Compound  Functional  Remark  Energy difference between substitutional Sc and the most stable state of Sc there [eV]  Relative stability of the Sc_Ru–V_Ru pair (energy above the most stable Sc state there) [eV]
Sc diffusion along the (11-22)[1-100] symmetric tilt grain boundary in hcp Ru  RPBE  the same calculation in r2SCAN missed its lab check  0.00  1.39